DFT results

crystal & symmetry & case & experimental value & functional & remark & result \\
\hline
Ca$_4$Cu & No. 9 & - & - & r²SCAN & - & density of states within about 0.4 eV of the Fermi level 0.873 states/eV per atom \\
FeZnSn$_2$O$_6$ & No. 146 & point defect $\mathrm{Co_{Fe}}$, 1 in every 4 substituted & - & LDA & - & density of states within about 0.4 eV of the Fermi level 0.400 states/eV per atom; spin polarisation near the Fermi level -96.65 %; net spin moment of the cell 15.27 μB; largest spin moment on one atom 3.678 μB \\
ScPdGa$_4$ & No. 11 & point defect $\mathrm{Ge_{Ga}}$ (5-fold site), 1 in every 16 substituted & - & r²SCAN+SOC & - & density of states within about 0.4 eV of the Fermi level 0.291 states/eV per atom \\
Ca$_2$Cu$_4$GeAs$_3$ & No. 115 & neutral point defect $\mathrm{V_{As}}$ (5-fold site), pure-element reservoirs, 30-atom supercell & - & PET-OMAD-S (machine-learned potential) & - & formation energy 2.64 eV \\
CaC$_4$O$_4$ (calcium squarate) & No. 141 & (110) surface plane, 9.7 Å slab & - & PET-OMat-S (machine-learned potential) & - & surface energy 0.34 J/m² \\
Cu$_3$Ge (tricopper germanide) & No. 194 & (10-10) surface plane, 13.6 Å slab & - & vdW-DF2 & - & computed band gap 0.00 eV \\
BaPdZn2 & Cmcm & - & - & r²SCAN & - & lattice constant a 4.213 Å; lattice constant b 11.58 Å; lattice constant c 7.681 Å; density 6.640 g/cm³; mean distance to the nearest neighbour 2.716 Å; shortest distance between two atoms 2.592 Å \\
TaMo$_3$Se$_6$Te$_2$ & No. 1 & point defect $\mathrm{I_{Te}}$ (next to 1 Mo and 2 Ta), 1 in every 4 substituted & - & rVV10 & - & density of states within about 0.4 eV of the Fermi level 0.255 states/eV per atom \\
SiO2 & P6322 & Mg substituting for Si, 25% Mg & undoped SiO2 (quartz, P3121): band gap 9.0 eV (approximate) & HSE12s & - & computed widest gap near the Fermi level 5.313 eV; computed gap between filled and empty levels 0.000 eV; net spin moment of the cell 2 μB; largest spin moment on one atom 0.533 μB \\
CoAl$_3$ & No. 164 & - & - & PBEsol+DMFT & - & largest lasting moment of a d shell in the paramagnet 0.341 μB; largest instantaneous moment of a d shell 1.387 μB \\
Ta3V3Rh2 & R32 & (10-10) surface, 4.0 Å film & - & r²SCAN & - & density of states within about 0.2 eV of the Fermi level 1.004 states/eV per atom \\
TaAs$_2$ (tantalum diarsenide) & No. 139 & (001) surface plane, 8.5 Å slab & - & r²SCAN & - & surface energy 0.45 J/m² \\
Ti$_2$Ta$_4$Nb (010) surface & No. 2 & 12.2 Å slab & - & HSE06 & - & density of states within about 0.2 eV of the Fermi level 0.924 states/eV per atom \\
Pd3S2 & R32 & (10-11) surface, 4.4 Å film & - & PBEsol & - & work function 4.91 eV \\
RaHfO$_3$ & No. 221 & point defect $\mathrm{K_{Ra}}$, 1 in every 8 substituted & - & r²SCAN & - & substitution energy 4.28 eV \\
CsCdN3O6 & R3 & neutral N interstitial, 33-atom cell & - & DD-r²SCANH & - & computed gap between filled and empty levels 4.192 eV; net spin moment of the cell 1 μB; largest spin moment on one atom 0.262 μB \\
Ba$_5$InSi$_2$ & No. 140 & neutral point defect $\mathrm{V_{In}}$, pure-element reservoirs, 32-atom supercell & - & r²SCAN+rVV10 & - & formation energy 1.41 eV \\
IrRhAl$_4$ & - & (010)-oriented film, about 7 Å thick, orientation given in the ordered crystal's axes, with nickel in place of the outermost aluminum & - & LDA & - & work function 4.63 eV \\
Ag2BaFeV2O8 & P-3m1 & - & - & r²SCAN & - & density of states within about 0.4 eV of the Fermi level 0.207 states/eV per atom; spin polarisation near the Fermi level -98.65 %; largest spin moment on one atom 3.738 μB \\
Nb$_2$C (niobium hemicarbide) & No. 60 & point defect $\mathrm{Cr_{Nb}}$, 1 in every 16 substituted & - & r²SCAN & - & lattice constant a 4.926 Å; lattice constant b 6.225 Å; lattice constant c 5.391 Å; mean distance from the doped site to its 3 nearest neighbours 2.062 Å; change in volume per atom -1.882 % \\
MgRh$_2$Al (110) surface & No. 123 & 6.4 Å slab & - & r²SCAN+SOC & - & surface energy 2.02 J/m² \\
RbIrPoO$_6$ (11-20) surface & No. 149 & 5.5 Å slab & - & LDA & doubtful: it includes the strain energy of another functional's geometry & surface energy 0.51 J/m² \\
Rh$_5$Co & No. 164 & - & - & r²SCAN+rVV10 & - & magnetic moment 0.48 μB per atom \\
BaPd$_2$Al & No. 166 & point defect $\mathrm{Zn_{Al}}$, 1 in every 8 substituted & - & PET-OMat-S (machine-learned potential) & - & substitution energy 0.52 eV \\